Computed values

According to PBE, TiO₂ (Pnma) (biaxial ε∥ = -1.5%, (001) plane) has a longest Ti–neighbour distance in the first coordination sphere of 2.009 Å and a strain perpendicular to the (001) plane of 1.813 %.
According to PBEsol, ordered BaZr₀.₅Ti₀.₅O₃ (Pmm2) (at 6 GPa) has a longest Ti–neighbour distance in the first coordination sphere of 2.034 Å and a relative volume variation of -3.611 %.
According to PBE, HfTiO4 (P21/m) (-2.4% biaxial strain in the (010) plane) has a longest Ti–neighbour distance in the first coordination sphere of 1.979 Å and a strain perpendicular to the (010) plane of 1.322 %.
At the r2SCAN level, WTiN (Cm) (biaxial ε∥ = -0.75%, (001) plane) shows a longest Ti–neighbour distance in the first coordination sphere of 2.086 Å and a strain perpendicular to the (001) plane of 0.669 %.
At the PBE level, TiLa₂MgO₆ (P2₁/c) (biaxial ε∥ = +3%, (001) plane) shows a longest Ti–neighbour distance in the first coordination sphere of 2.034 Å and a strain perpendicular to the (001) plane of -2.136 %.
According to PBEsol, VTiO₄ (Pmn2₁) (biaxial ε∥ = +0.5%, (001) plane) has a longest Ti–neighbour distance in the first coordination sphere of 2.036 Å and a strain perpendicular to the (001) plane of -0.614 %.
At the PBEsol level, TiTaRe2 (Pmmm) (+1% biaxial strain in the (010) plane) shows a longest Ti–neighbour distance in the first coordination sphere of 2.767 Å and a strain perpendicular to the (010) plane of -0.887 %.
At the PBE+D3(BJ) level, ordered Zr₀.₅Ti₀.₅SnTe₄ (P2/m) (biaxial ε∥ = -0.8%, (100) plane) shows a longest Ti–neighbour distance in the first coordination sphere of 2.772 Å and a strain perpendicular to the (100) plane of 0.573 %.
According to r2SCAN, C54 TiSi2 (Fddd) (at 5 GPa) has a longest Ti–neighbour distance in the first coordination sphere of 2.742 Å and a relative volume variation of -3.143 %.
At the r²SCAN+D3(BJ) level, ordered Zr₀.₅Ti₀.₅Se₂ (P2/m) (biaxial ε∥ = +1.5%, (100) plane) shows a longest Ti–neighbour distance in the first coordination sphere of 2.588 Å and a strain perpendicular to the (100) plane of -0.793 %.
At the PBE level, TiPdSi2 (P21/m) (+1.6% biaxial strain in the (100) plane) shows a longest Ti–neighbour distance in the first coordination sphere of 2.792 Å and a strain perpendicular to the (100) plane of -1.641 %.
At the PBE level, V₃Ti₃C₂N₄ (C2/m) (biaxial ε∥ = -1.2%, (001) plane) shows a longest Ti–neighbour distance in the first coordination sphere of 2.190 Å and a strain perpendicular to the (001) plane of 0.665 %.
According to PBE, SnTi₂Pb₃O₉ (Cm) (uniaxial strain ε = -2% along [001]) has a longest Ti–neighbour distance in the first coordination sphere of 1.744 Å and an average Poisson strain of 0.246 %.
According to PBE, VTiSi₄ (F222) (biaxial ε∥ = -1.2%, (100) plane) has a longest Ti–neighbour distance in the first coordination sphere of 2.717 Å and a strain perpendicular to the (100) plane of 0.425 %.
At the PBE level, TaTiO₄ (Cmmm) (uniaxial strain ε = -2% along [010]) shows a longest Ti–neighbour distance in the first coordination sphere of 2.023 Å and an average Poisson strain of 0.399 %.
According to LDA, Al₆NbTi (C2/m) (biaxial ε∥ = -1%, (100) plane) has a longest Ti–neighbour distance in the first coordination sphere of 2.853 Å and a strain perpendicular to the (100) plane of 0.384 %.
According to PBE, ordered Zr₀.₂₅Ti₀.₇₅O₂ (C222) has a longest Ti–neighbour distance in the first coordination sphere of 2.086 Å.
At the PBEsol level, ordered WTiSi₁.₅Ge₀.₅ (Pmm2) shows a longest Ti–neighbour distance in the first coordination sphere of 3.040 Å.
According to PBE, NbTi (Cmmm) (biaxial ε∥ = +1%, (010) plane) has a longest Ti–neighbour distance in the first coordination sphere of 2.865 Å and a strain perpendicular to the (010) plane of -1.175 %.
At the PBEsol level, Ti₂BaO₅ (C2) (biaxial ε∥ = -2.4%, (100) plane) shows a longest Ti–neighbour distance in the first coordination sphere of 2.143 Å and a strain perpendicular to the (100) plane of 1.782 %.
At the PBE level, Ti₂PbSrO₆ (Pmm2) (at 16 GPa) shows a longest Ti–neighbour distance in the first coordination sphere of 1.941 Å and a relative volume variation of -17.52 %.
At the PBEsol level, TiSi₂O₆ (C2) (uniaxial strain ε = +0.8% along [010]) shows a longest Ti–neighbour distance in the first coordination sphere of 1.806 Å.
According to PBE, TiSiC2 (Cm) (at 1.5 GPa) has a longest Ti–neighbour distance in the first coordination sphere of 2.075 Å and a relative volume variation of -0.822 %.
At the PBE level, ordered Zr₀.₅Ti₀.₅Si (Pmm2) (remark: doubtful) shows a longest Ti–neighbour distance in the first coordination sphere of 3.061 Å.